TiMoN2 [P-3m1] by LDA => formation energy per atom -1.4 eV per atom
m-GaTe, neutral Te vacancy (V_{Te}) (site 3 of 3), 36-atom host supercell by HSE06@PBE => computed widest gap in the density of states around EF 0.894 eV, computed highest occupied to lowest unoccupied eigenvalue gap 0.894 eV [lab value: undoped GaTe (layered, C2/m): band gap = 1.66 eV (300 K)]
orthorhombic ordered Ba0.5Sr0.5ZrO3 [Imm2] by SevenNet-l3i5 (machine-learned potential) => formation energy per atom -3.2 eV per atom
monoclinic FeCoSi2 [P2_1] by LDA => computed energy band gap 0.0 eV